Task: estimate the r2SCAN molecular dynamics result for one impact of a neutral 25 eV Ar atom on Si(100)-(2×1) with Br-saturated dimers (1 Br on each dimer Si) (incident along the normal, aimed at a point 0.1 Å from the middle of the widest gap between the top atoms, on a line that passes 1.90 Å from Si 1.2 Å below the top and 0.15 Å from Si 2.5 Å below the top, slab at 0 K, depths below the host's highest atom, negative above it) (remark: one trajectory, not a mean).
Answer: kinetic energy of the projectile (at 1.2 fs) 25.04 eV, kinetic energy of the projectile (at 7.1 fs) 25.00 eV, kinetic energy of the projectile (at 13 fs) 24.68 eV, kinetic energy of the projectile (at 19 fs) 23.79 eV, kinetic energy of the projectile (at 25.1 fs) 22.71 eV and kinetic energy of the projectile (at 31.4 fs) 22.63 eV